Calculated properties

At the PBE+D3(BJ) level, Al1 B2 N2 P1 [P-6m2, no. 187] shows a unit-cell edge length a of 2.990 Å, a mass per unit volume of 2.303 g cm⁻³, a mean nearest-neighbor separation of 1.727 Å, a shortest N–neighbor distance in the first coordination shell of 1.726 Å and a maximum first-shell bond length around nitrogen of 1.727 Å.
At the PBE+U level, AgCrAs2O7 [C2] shows a unit-cell edge length a of 7.078 Å, a b lattice parameter of 8.620 Å, a unit-cell parameter c of 4.788 Å and a β angle of the conventional unit cell of 101.4 degrees.
At the r2SCAN level, O1 Te2 Y2 [P-6m2, no. 187] (-1% strain applied along the [0001] axis) shows a unit-cell edge length a of 4.008 Å, a unit-cell parameter c of 9.913 Å, a mass per unit volume of 5.405 g cm⁻³, a mean nearest-neighbor separation of 2.728 Å, a shortest Te–neighbor distance in the first coordination shell of 3.003 Å and a maximum first-shell bond length around tellurium of 3.042 Å.
At the PBEsol level, Al4 As2 P1 Sb1 [R3m, no. 160] (-0.5% strain applied along the [0001] axis) shows a unit-cell edge length a of 4.067 Å, a unit-cell parameter c of 39.72 Å, a mass per unit volume of 3.595 g cm⁻³, a mean nearest-neighbor separation of 2.449 Å, a shortest Sb–neighbor distance in the first coordination shell of 2.575 Å and a maximum first-shell bond length around antimony of 2.644 Å.
At the rev-vdW-DF2 level, B3 Ga2 In1 P6 [P3m1, no. 156] shows a unit-cell edge length a of 3.330 Å, a unit-cell parameter c of 20.91 Å, a mass per unit volume of 3.907 g cm⁻³ and a mean nearest-neighbor separation of 2.196 Å.
At the LDA level, Ga2 Ni1 Ru1 [P4/mmm, no. 123] shows a unit-cell edge length a of 2.971 Å, a unit-cell parameter c of 5.606 Å, a mass per unit volume of 10.04 g cm⁻³, a mean nearest-neighbor separation of 2.517 Å, a shortest Ni–neighbor distance in the first coordination shell of 2.509 Å and a maximum first-shell bond length around nickel of 2.971 Å.
At the PBE level, Bi1 Hg1 Pt1 [P4/nmm, no. 129] (1.5 GPa) shows a unit-cell edge length a of 4.132 Å, a unit-cell parameter c of 7.797 Å, a mass per unit volume of 15.08 g cm⁻³, a mean nearest-neighbor separation of 2.848 Å and an average Bi-site bond length (first coordination sphere) of 2.811 Å.
At the rev-vdW-DF2 level, Cr1 Te4 W1 [P-6m2, no. 187] (-1.2% biaxial strain parallel to (0001)) shows a unit-cell edge length a of 3.537 Å, a unit-cell parameter c of 13.92 Å, a mass per unit volume of 8.214 g cm⁻³, a mean nearest-neighbor separation of 2.703 Å, a shortest W–neighbor distance in the first coordination shell of 2.738 Å and a maximum first-shell bond length around tungsten of 2.738 Å.
At the PBEsol level, Al1 As1 Ga2 In3 N5 [P3m1, no. 156] shows a unit-cell edge length a of 3.448 Å, a unit-cell parameter c of 34.91 Å, a mass per unit volume of 6.060 g cm⁻³, a mean nearest-neighbor separation of 2.051 Å, a shortest Al–neighbor distance in the first coordination shell of 1.842 Å and a maximum first-shell bond length around aluminum of 2.055 Å.
At the PBEsol level, Al1 Ga2 In2 P5 [Cm, no. 8] (+2% biaxial strain parallel to (010)) shows a unit-cell edge length a of 13.44 Å, a b lattice parameter of 3.920 Å, a unit-cell parameter c of 9.920 Å, a mass per unit volume of 4.022 g cm⁻³, a mean nearest-neighbor separation of 2.417 Å and a shortest P–neighbor distance in the first coordination shell of 2.372 Å.
At the PBEsol level, Co6 Ge6 Hf1 [P6/mmm, no. 191] shows a unit-cell edge length a of 4.988 Å, a unit-cell parameter c of 7.705 Å, a mass per unit volume of 9.682 g cm⁻³ and a mean nearest-neighbor separation of 2.429 Å.
According to PBEsol, Al1 Ga5 P6 [Cm, no. 8] (+3% biaxial strain parallel to (001)) has a unit-cell edge length a of 14.71 Å, a b lattice parameter of 3.954 Å, a unit-cell parameter c of 8.982 Å, a mass per unit volume of 3.718 g cm⁻³, a mean nearest-neighbor separation of 2.368 Å and a shortest Ga–neighbor distance in the first coordination shell of 2.353 Å.